Simulation summary

When CaRuVO₆ (P3̄1c) is calculated with HSE, the computed smallest valence-to-conduction band separation at the same k-point is 2.46 eV. When RbKNbCl$_{6}$ (P-31c, #163) is calculated with r²SCAN+rVV10, the computed VBM–CBM gap is 0.47 eV. When Ti$_{8}$PdCu$_{3}$ (P4/mmm, #123) is calculated with r²SCAN, the CIE 1976 lightness is 83, the CIELAB a* (+ red, − green) is -3, the b* value is 5 and the chroma (C*$_{ab}$) is 5. We ran r²SCAN+rVV10 on P$_{4}$S$_{3}$ (Pnma, #62) and found that its P 3p electron count per atom (filled states) is 3.1, its S 3p electron count per atom (filled states) is 4.3 and its normalized first moment of the occupied S 3p projected density of states about the VBM is -2.95 eV. When ordered NiGe$_{0.25}$Si$_{0.75}$ (P2$_{1}$/m, #11) is calculated with r²SCAN, the average QTAIM atomic volume of Ni is 12.0 Å³, the average QTAIM atomic volume of Ge is 13.8 Å³ and the average QTAIM atomic volume of Si is 12.1 Å³. We ran r²SCAN on Zr$_{4}$AlC$_{2}$P (P-6m2, #187) and found that its 450 nm reflectance is 44 %, its 550 nm reflectance is 44 %, its 633 nm reflectance is 46 % and its 650 nm reflectance is 47 %. We ran r²SCAN+rVV10 on Rb3AsSe4 (Pnma) and found that its mean Bader charge on rubidium atoms is 0.81 e, its mean Bader charge on arsenic atoms is 0.66 e and its mean Bader charge on selenium atoms is -0.77 e. When SrIrSn$_{3}$ (I4mm, #107) is calculated with r²SCAN (remark: metallic, and in good metals electrons carry most of the heat), the ratio of bulk to shear moduli (K/G) is 2.67, the P-wave velocity V$_{P}$ is 3.72 km s⁻¹, the sound velocity v$_{T}$ (shear mode) is 1.86 km s⁻¹, the mean sound speed is 2.09 km s⁻¹, the Debye temperature (Θ$_{D}$) is 210 K and the minimum phonon thermal conductivity is 0.47 W/m-K. We ran r²SCAN on CuIn$_{2}$S$_{4}$ (Imma, #74) and found that its hole mass along the b-axis is 1.5 m_0, its m$_{h}$* along a is 2.9 m_0 and its m*$_{h}$,∥c is 3.2 m_0. We ran r²SCAN on Sc5Ni4Zn (P4/mmm) and found that its intraband plasma frequency is 5.49 eV, its Fermi velocity v$_{F}$ (rms) is 5.10 ×10⁵ m/s, its ρ$_{0λ}$ product is 8.70 ×10⁻¹⁶ Ω m², its minimum plasma frequency is 5.10 eV, its largest intraband plasma frequency is 5.68 eV and its resistivity–mean free path product along the best axis is 8.30 ×10⁻¹⁶ Ω m². When La5Sn2OSe (P4/mmm) is calculated with r²SCAN+rVV10, the μ_0M_s is 0.048 T and the spin polarization at E$_{F}$ is -6 %. We ran r²SCAN+rVV10 on C$_{8}$H$_{10}$CoN$_{4}$O$_{6}$S$_{2}$ (P-1, #2) and found that its N 2p electron count per atom (filled states) is 3.2, its normalized first moment of the occupied N 2p projected density of states about the VBM is -6.45 eV, its H 1s electron count per atom (filled states) is 0.4, its normalized first moment of the occupied H 1s projected density of states about the VBM is -8.04 eV, its S 3p electron count per atom (filled states) is 4.4 and its normalized first moment of the occupied S 3p projected density of states about the VBM is -2.23 eV. When Ba$_{5}$Ta$_{4}$O$_{15}$ (P-3m1, #164) is calculated with r²SCAN with spin–orbit coupling, the valence-band spin splitting is 0.00 meV, the valence-band spin-splitting coefficient α is 0.00 eV Å, the CB split-off energy is 0.34 eV, the spin-splitting energy ΔE (CB) is 0.00 meV and the conduction band spin splitting parameter α$_{c}$ is 0.00 eV Å. We ran r²SCAN on Zr$_{12}$TaIn$_{3}$ (P4/mmm, #123) and found that its shortest Zr–Ta distance is 3.12 Å, its closest Zr–Zr contact distance is 3.12 Å and its shortest Zr–In distance is 3.15 Å. We ran r²SCAN on Sr$_{2}$CuO$_{2}$(CO$_{3}$) (I4/m, #87) and found that its elastic stiffness constant C$_{11}$ is 193 GPa, its elastic stiffness constant C$_{12}$ is 73.8 GPa, its elastic stiffness constant C$_{13}$ is 49.7 GPa, its elastic stiffness constant C$_{33}$ is 146 GPa, its elastic stiffness constant C$_{44}$ is 27.6 GPa and its elastic stiffness constant C$_{66}$ is 56.8 GPa. We ran r²SCAN+rVV10 on Zr$_{3}$BiTe (P2$_{1}$/m, #11) and found that its elastic stiffness constant C$_{44}$ is 47.1 GPa, its elastic stiffness constant C$_{55}$ is 33.4 GPa, its elastic stiffness constant C$_{66}$ is 72.6 GPa, its elastic stiffness constant C$_{15}$ is 19.2 GPa, its elastic stiffness constant C$_{25}$ is 4.3 GPa and its elastic stiffness constant C$_{35}$ is 16.5 GPa.